Calculated properties

bare AlAs(110), reaction Mg (adatom) + Al (top layer) → Mg (top layer) + Al (adatom) (an adatom's exchange into the top layer), cell cross-section 1.36 nm² parallel to the surface by rev-vdW-DF2//r2SCAN+rVV10 (remark: not checked against measurements) => reaction energy 0.15 eV
OH/H-terminated GaAs(110) (OH on every top Ga, H on every top As), etch step *AsH + HCl(g) → Cl (on 1 Ga) + *AsH-H (HCl splitting its H-Cl bond), simulation cell with a 1.35 nm² cross-section parallel to the surface by HSE06-D3(BJ)//r2SCAN+rVV10 (remark: not checked against measurements; the surface is metastable, as it has a lower form) => reaction energy (from the separated reactants to the product) -0.05 eV
the reaction CHNH2* → NH2* + CH* on Al/Ru-terminated RuAl(110) by RPBE//rev-vdW-DF2 (remark: not checked against measurements) => reaction energy (each species adsorbed separately) -0.64 eV
clean AlN(000-1)-(2×2) surface with Al adatoms, reaction NH2N(CH3)2(g) → NH2* + N(CH3)2* (dissociative adsorption; NH2 goes to the N rest atom and N(CH3)2 to the Al adatom) at an adatom and the nearest rest atom (bare Al and bare N), cell cross-section 1.00 nm² parallel to the surface by HSE06-D3(BJ)//r2SCAN+rVV10 (remark: not checked against measurements; a state may be no true minimum) => reaction energy (from the separated reactants to the product) -2.74 eV
Mo(NH$_3$)Cl$_5$* → Mo(NH$_2$)Cl$_5$* + H* on the Mo/N-terminated β-Mo$_2$N(001) surface by optB88-vdW//rev-vdW-DF2 (remark: this method puts whole depositions too far uphill) => reaction energy (each species adsorbed separately) 0.24 eV
hydrogen loss from adsorbed cyclo[CH$_2$CH$_2$CH$_2$CH$_2$CH$_2$CH$_2$CH$_2$CH] forming cyclo[CH$_2$CH$_2$CH$_2$CH$_2$CH$_2$CH$_2$CHCH]* and H* on Al/Cu-terminated θ-CuAl$_2$(101) by rev-vdW-DF2 (remark: not checked against measurements) => reaction energy (each species adsorbed separately) 0.51 eV
reaction HCO* → CH* + O* on Al-terminated D023-ZrAl$_3$(110) by RPBE//rev-vdW-DF2 (remark: not checked against measurements) => reaction energy (each species adsorbed separately) -1.85 eV
the reaction HCO* → CO* + H* on Ir(100) by r2SCAN+rVV10//rev-vdW-DF2 (remark: not checked against measurements) => reaction energy (each species adsorbed separately) -0.95 eV
elementary step SiH$_3$CH$_3$* → SiH$_2$CH$_3$* + H* on NiSi(111) (Ni/Si termination) precovered with 1.9 cyclopentadienyl (Cp) per nm², 1.54 nm² of surface per periodic cell by rev-vdW-DF2 (remark: not checked against measurements; an adsorbed state may be short-lived) => reaction energy (each species adsorbed separately) -1.19 eV
the reaction SiOC(CH3)(CHC(CH3)(O))* → acac* + Si* on Rh(100), acac: acetylacetonate by RPBE//rev-vdW-DF2 (remark: not checked against measurements) => reaction energy (each species adsorbed separately) 0.03 eV
the reaction Al(C2H5)2(hfac)* → Al(C2H5)2* + hfac* on Al/Cu-terminated η2-CuAl(001) (axes b < c < a), hfac: hexafluoroacetylacetonate by rev-vdW-DF2 (remark: this method puts whole depositions too far uphill) => reaction energy (each species adsorbed separately) 0.72 eV
reaction NiCp(NO)* → Ni(Cp)* + NO* on Si-terminated NiSi2(111) precovered with 15.6 Si per nm², 1.15 nm² of surface per periodic cell by r2SCAN+rVV10//rev-vdW-DF2 (remark: this method puts whole depositions too far uphill; the surface itself rearranges) => reaction energy (each species adsorbed separately) -0.13 eV
SiICH₂CHCH₂* → SiCH₂CHCH₂* + I* on Co/Si-terminated CoSi₂(110) by rev-vdW-DF2 (remark: not checked against measurements; the surface itself rearranges) => reaction energy (each species adsorbed separately) -0.11 eV
AlI* + H* → HI* + Al* on Ni$_2$Al$_3$(10-11) (Al termination) by RPBE//rev-vdW-DF2 (remark: this method puts whole depositions too far uphill) => reaction energy (each species adsorbed separately) 1.97 eV
SiH$_2$I$_2$* dissociation to SiH$_2$I* + I* on the (110) face of Si-terminated Mo$_3$Si carrying 3.0 CO per nm², 1.35 nm² of surface per periodic cell by rev-vdW-DF2 (remark: not checked against measurements; it may split as it lands; an adsorbed state may be short-lived) => reaction energy (each species adsorbed separately) -0.46 eV
*HCHO → *HCO + *H on (CH$_3$)$_3$CN*-precovered Mo(110), 2.9 (CH$_3$)$_3$CN* nm⁻², 1.75 nm² of surface per periodic cell by RPBE//rev-vdW-DF2 (remark: not checked against measurements) => reaction energy (each species adsorbed separately) -0.40 eV
elementary step CH$_2$* → H* + CH* on an Si-terminated MnP-type RhSi(011) slab (lattice setting b < a < c) carrying 12.6 preadsorbed Si per nm², 1.58 nm² of surface per periodic cell by r2SCAN+rVV10//rev-vdW-DF2 (remark: not checked against measurements; the search may have missed a lower arrangement of the layer) => reaction energy (each species adsorbed separately) -0.55 eV
organosilicate glass (SiCOH) with CH2 as a quarter of its bridges (modelled as Si32C16O48H32), reaction Si-C + HBr → Si-Br + H-C of one molecule with one Si-C bond, lowest found in a search over such bonds by rev-vdW-DF2 on r2SCAN+rVV10 geometries (remark: the same calculation in r2SCAN+rVV10 missed its lab check on reaction energies; the glass is a bond-switching model) => reaction energy (from the free gas and the empty glass, negative if favourable) -1.04 eV
fluorinated α-Al2O3(0001), with 15.3 F per nm², ligand transfer F* + Al(C2H5)3 → C2H5* + AlF(C2H5)2, which hands C2H5 to a top Al atom (originally bonded to 3 O and 3 F), 1.37 nm² cell by HSE06-D3(BJ)//r2SCAN+rVV10 (remark: not checked against measurements; a surface atom is also pulled from its site) => reaction energy (from the separated reactants to the adsorbed products, before desorption) 0.17 eV
Ru(10-10) at a terrace loading of 6.5 Cl/nm², etch step *RuO3 + *Cl → RuO3Cl(g) (the Ru is an adatom, and takes Cl from the terrace), simulation cell with a 0.92 nm² cross-section parallel to the surface by RPBE//r2SCAN+rVV10 (remark: not checked against measurements; its electronic state is in doubt; r2SCAN+rVV10's magnetism here may be an artefact; the open-shell product is less sure) => reaction energy (to the separated products) 2.64 eV, desorption energy of the gaseous product 2.95 eV, desorption energy of the gaseous product (from its lowest adsorbed form found) 3.16 eV
LaAlO$_3$ in non-crystalline form, reaction La-O + H2 → La-H + H-O of one molecule with one La-O bond, lowest-lying among such bonds considered by rev-vdW-DF2 on r2SCAN+rVV10 geometries (remark: the same calculation in r2SCAN+rVV10 missed its lab check on reaction energies; a learned potential made the glass; the search is unsure in glasses with a metal; the attacked bond doesn't fully break) => reaction energy (from the free gas and the empty glass, negative if favourable) -0.03 eV
the reaction CH2CHO* + O* → CH2CO* + OH* on Pt(111) by optB88-vdW//rev-vdW-DF2 (remark: not checked against measurements) => reaction energy (each species adsorbed separately) -0.61 eV
Si0.5Ge0.5(100)-(2×1), with one Cl on each dimer atom, etch step (*Ge)2(*GeCl)SiCl + H(g) → (*Ge)2SiHCl + *GeCl• (H• breaking the Si-Ge dimer bond, from the Si side), at a site with one Si that starts bonded to Cl at 2.04, Ge at 2.38, Ge at 2.39 and Ge at 2.46 Å, whose 2.46 Å bond breaks, 1.22 nm² cell by HSE06-D3(BJ)//r2SCAN+rVV10 with a ωB97M-V cluster correction (remark: not checked against measurements; one random arrangement of the alloy) => reaction energy (from the separated reactants to the product) -1.56 eV
reaction Zr(CH3)2Cp2* + H* → Zr(CH3)2(Cp)* + CpH* on Si-terminated ZrSi2(021) (axes c < a < b) by optB88-vdW//rev-vdW-DF2 (remark: this method puts whole depositions too far uphill) => reaction energy (each species adsorbed separately) -0.15 eV